When a 2D form of Cd2AsBr in R3m (3 layers) is calculated with PBE+D3(BJ), the energy of cleavage is 0.30 J/m^2.
When a neutral Sn vacancy (site 2 of 3) in SnSiC2 in P3m1 (36-atom cell, from the pure elements) is calculated with DFT-PBE, the formation energy E_f is 5.00 eV.
We ran DFT (r2SCAN) on InGaSbP in R3m and found that its elastic tensor component C44 is 29.18 GPa, its ν_VRH is 0.260, its longitudinal acoustic velocity (polycrystalline average) is 4.541 km/s, its polycrystalline transverse sound velocity is 2.585 km/s and its Debye characteristic temperature from elastic data is 284.3 K.
When BaPbSO5 in Cm is calculated with DFT-PBEsol (remark: doubtful: it includes the strain energy of another functional's geometry), the formation energy from the elements is -1.99 eV/atom.
We ran HSEsol on the (110) surface of zinc-blende CdS in F-43m (4.1 Å film) and found that its electron affinity (EA) is 3.65 eV. Experimentally, CdS (P63mc) has an electron affinity of 4.5 eV (n-type).
When a substitutional Bi impurity at the Sb site (BiSb) in LiCaSb in P4/nmm (under +1% of biaxial strain in the (001) plane (on the ordered crystal's own axes), 1 in 8) is calculated with DFT (LDA) (remark: doubtful: it includes the strain energy of another functional's geometry), the ΔE_sub is 0.32 eV.
We ran DFT-PBEsol on Al5GaN6 in P31m and found that its elastic tensor component C13 is 103.7 GPa, its elastic tensor component C33 is 368.3 GPa, its elastic tensor component C44 is 106.4 GPa, its ν_VRH is 0.255, its Vickers hardness HV from an empirical formula is 17.74 GPa and its longitudinal acoustic velocity (polycrystalline average) is 9.735 km/s.
We ran MS2 on the (110) face of GaAs (22.0 Å film) and found that its VBM depth below vacuum is 5.09 eV. In experiments on it, the ionisation energy is 5.5 eV (zinc blende, single crystal, (110) face, cleaved in UHV).